Calculated properties

Crystal & Symmetry & System & Functional & Result \\
\hline
WTi$_{3}$Si$_{4}$ & Pmm2 & at 8 GPa & DFT (LDA) & mean density of states in a window of roughly ±0.2 eV centred on E$_{F}$ 0.486 states/eV per atom \\
BAl$_{2}$AsSb$_{2}$ & P3m1 & - & DFT-PBE & lowest zone-centre optic mode frequency (negative when imaginary) 48.85 cm-1 \\